Simulation summary

Calculations on tetragonal ZrHfZn (I4mm) with PET-MAD-S 1.6 (machine-learned potential) yield an incompressibility of 98 GPa. With PBEsol, we obtain for cubic Nb₃Se (Pm3̄n) a density of 8.969 g/cc, an avg. NN distance rNN of 2.624 Å, a unit-cell parameter a of 5.097 Å and a mean Se–neighbor distance (12 nearest neighbors) of 2.850 Å. With SG4, we obtain for rock-salt ZrC (Fm-3m) (remark: without LO-TO splitting) a maximum zone-center phonon frequency (no LO-TO splitting) of 448 cm⁻¹. In the lab, it shows a zone-centre TO phonon of 13 THz (zone-centre optical mode, TO and LO not distinguished). Calculations on tetragonal Cu₂GaAlSe₄ (I4̄) (+3.6% shear strain between [110] and [001]) with HSE06 yield a lowest optical phonon frequency at Γ (imaginary shown as negative) of 63.58 cm⁻¹. With HSE06, we obtain for PbCd3Se2S2 (C2) (+3% shear strain between [001] and [010]) a theoretical smallest direct gap of 2.674 eV. Calculations on trigonal CdHgS₂ (P3m1) (-1.2% biaxial strain in the (0001) plane) with HSE06@PBE yield a theoretical band-gap energy of 1.14 eV. Calculations on hexagonal titanium monoselenide (TiSe) (P6̄m2) with GFN1-xTB (tight binding) yield a lowest optical phonon frequency at Γ (imaginary shown as negative) of 194.6 cm⁻¹. With RPA@r²SCAN, we obtain for rhombohedral CaMgPH (R3̄m) a formation energy per atom of -0.92 eV/atom. Calculations on rock-salt GaTe (Fm-3m) (-2% uniaxial strain along [111]) with rMS-RPBEl yield a mean density of states in a window of roughly ±0.2 eV centred on EF of 0.393 states/eV per atom, a mean Fermi velocity ⟨vF⟩ of 11.62 10⁵ m/s, a strain energy of 0.572 meV atom⁻¹ and an axial stress under uniaxial loading (tensile positive) of -0.567 GPa. Calculations on tetragonal NaBeAs (P4/nmm) with mBEEF (remark: doubtful) yield a me* of 0.38 mₑ. With r2SCAN, we obtain for CaAl2Te4 (I422) a me* of 0.30 mₑ. With r2SCAN, we obtain for hexagonal BaAg₂ (P6/mmm) a mean density of states in a window of roughly ±0.2 eV centred on EF of 0.371 states/eV per atom and a mean Fermi velocity ⟨vF⟩ of 6.382 10⁵ m/s. With r²SCAN+D3(BJ), we obtain for trigonal SnPtS₂Se₂ (P3̄m1) (-2% biaxial strain in the (0001) plane) a volume of 22.2 Å3/atom. With RS-DDH, we obtain for tetragonal RbKCaH₄ (I4mm) a theoretical band-gap energy of 5.99 eV. Calculations on orthorhombic Sr₂TaNO₃ (Cmcm) with PBEsol yield a lowest optical phonon frequency at Γ (imaginary shown as negative) of -81.36 cm⁻¹. Calculations on Cu2Al2Te3S (C2) with HSE06 yield a theoretical smallest direct gap of 2.098 eV and a harmonic mean of the directional hole effective masses of 0.345 mₑ. With AM05, we obtain for rhombohedral Mg₃Rh₃Ge (R3̄m) a volume of 16.1 Å3/atom. With HSE06, we obtain for tetragonal PtPd₃Mn₄ (I4/mmm) (-3.6% uniaxial strain along [100]) (remark: doubtful) a strain energy of 8.548 meV atom⁻¹. With PET-OMAD-S (machine-learned potential), we obtain for tetragonal CaCdSi (P4/nmm) a lowest optical phonon frequency at Γ (imaginary shown as negative) of 99.34 cm⁻¹. Calculations on cubic NbVMo₂ (Fm3̄m) with PBEsol yield an incompressibility of 235 GPa. With r2SCAN, we obtain for Mg2Zn2Se3Te (Cm) a harmonic mean of the directional hole effective masses of 0.423 mₑ. Calculations on monoclinic Mg₂CdSc₆In₃ (C2/m) (+2.4% biaxial strain in the (100) plane) with LDA yield a volume of 21.2 Å3/atom. With LDA, we obtain for Mg4ZnCdO6 (C2/m) a theoretical band-gap energy of 2.43 eV. With optB88-vdW, we obtain for cubic copper(I) hexafluorophosphate (CuPF₆) (Fm3̄m) a volume of 14.5 Å3/atom.